Simulation summary

At the DD-r2SCAN + one-dimensional multiphonon theory with HSE06 coupling level, the (B_C + V_C) complex in 4H-silicon carbide (both on k sites of C, spin moment 1 μB in charge state 0 and 0 μB in charge state -1) (remark: a lower electronic state was found; such values missed their lab check badly, and real capture can be far faster) shows a direct multiphonon capture cross-section at 300 K (electron capture at charge 0) of 1e-17 cm².

According to RPBE on r2SCAN geometries, cadmium diffusion via vacancies in trigonal diniobium nitride (P-31m, No. 162) (substitutional on the Nb site, paired with V_Nb) (remark: not checked against measurements) has a solute-vacancy binding energy (positive if they attract) of 0.36 eV.

At the r2SCAN+rVV10 level, Al_Pb in galena (lead(II) sulfide) (Fm-3m, No. 225) shows a Bader charge of the Al atom (defect charge +1) of 2.35 e.

According to r2SCAN+rVV10, a gain peak (mostly the antisymmetric deformation of CH3 bonded to N) in the infrared difference spectrum (after less before, reacting groups only, field normal to the surface, 20 cm-1 line width) of the step O-SiMe3* + Sn(NMe2)4 → O-Sn(NMe2)3* + SiMe3(NMe2) (earlier: SiMe3(NMe2) binds at O-H and loses NMe2 as HNMe2) on α-cristobalite SiO2(101) with 4.9 single silanols per nm² (1.6 nm² cell) (remark: such values missed their lab check in r2SCAN+rVV10; the product may have lower forms) has a harmonic wavenumber of 1486 cm-1.

At the PBEsol level, tetragonal titanium dioxide (P4_2/mnm, No. 136) (rutile-type structure, shear on (001) along [010], other stresses relaxed) (remark: not checked against measurements; in r2SCAN an instability sets in before the peak) shows an engineering shear strain at the peak stress of 30.8 %.

At the HISS level, H_i in a-In-Si-O (In:Si = 5:1) (over 18 sampled electron-trap-capable sites, E_C − E_F = 0 eV) (remark: a learned potential made the glass; not checked against measurements) shows a share of sites whose stable charge is +1 of 100 %.

According to r2SCAN+rVV10, an F atom (in F5W; bonded to W; accepting 2 H bonds from N; one of 4 alike) of the adsorbed product of the step N-H* + WF6 → N-WF5* + HF on (111) face of TiN with NH filling all positions of the missing next nitrogen layer (surface coverage 1.08 nm⁻²) (remark: an idealized termination; the product may have lower forms) has a bond length F-W of 1.88 Å, a shortest hydrogen-bond length from H to its acceptor (accepted from N) of 2.07 Å and a height above the adsorbate-free surface's top heavy atom of 2.3 Å.

At the r2SCAN+rVV10 level, Zn,W-codoped polar orthorhombic ZrO2 (Pca2₁) with 6.25% Zn and 6.25% W on the cation sites (zero external stress, single Zr28Zn2W2O64 SQS cell, concerted ferroelectric switching via tetragonal geometry) (remark: this method missed its lab check; real films switch at far lower fields) shows an intrinsic coercive field from the path's steepest slope (forward) of 5.1 MV/cm and an intrinsic coercive field from the path's steepest slope (backward) of 8.2 MV/cm.

According to HSE06, an ordinary Si-Si bond with an additional hydrogen atom close to the interface between SiO2 and Si0.75Ge0.25(001) coherently strained to Si (1.5 Å from interface 1 on the Si0.75Ge0.25 side) (remark: one site in one model; the passivant doesn't stay bonded at the defect; the defect moves or rebonds away from this site) has a net spin moment (charge state 0) of 1 μB, a length of the H atom's shortest bond, to Ge (charge state 0) of 1.578 Å, an intrinsic atomic orbital (IAO) charge of the H atom (charge state 0) of -0.06 e and a largest Hirshfeld spin of one atom, on Ge (charge state 0) of 0.41 μB.

At the r2SCAN level, Al2SeTe2 monolayer, α-In2Se3 structure, selenium-aluminum-tellurium-aluminum-tellurium from the bottom (polar phase with the 4-coordinated metal on the bottom, coherent switching, fixed cell) (remark: not checked against measurements) shows a switching barrier (from the polar form) of 173.40 meV per 5-atom cell and a switching barrier (back from the reversed form) of 95.40 meV per 5-atom cell.

According to rev-vdW-DF2, η2-CuAl(001) (Al/Cu-terminated, axes b < c < a) with an adlayer of P atoms (surface cell area 1.23 nm²) (remark: not checked against measurements; the surface itself rearranges; may be far too high, as forms that rebuild the surface were set aside) has a mean formation energy per adsorbate (10.6 per nm², against PH3(g) and H2(g)) of -0.58 eV and a mean formation energy per adsorbate (13.0 per nm², against PH3(g) and H2(g)) of -0.47 eV.

At the HSE06 level, the (Zr_Hf + O_i) complex in orthorhombic hafnia (Pca2_1, No. 29) (charge -1, spin 1/2, about C1 symmetry, nucleus: O with 3 Hf at 2.03 to 2.18 Å, 2.37 Å from the atom with the most spin) (remark: this charge is never the stable one; the electron may be partly the host's own) shows a principal ¹⁷O hyperfine value (smallest in size) of -0.80 MHz, a principal ¹⁷O hyperfine value (middle in size) of -0.95 MHz, a principal ¹⁷O hyperfine value (largest in size) of -10.3 MHz and a core-polarization part of the isotropic ¹⁷O hyperfine coupling of 2.32 MHz.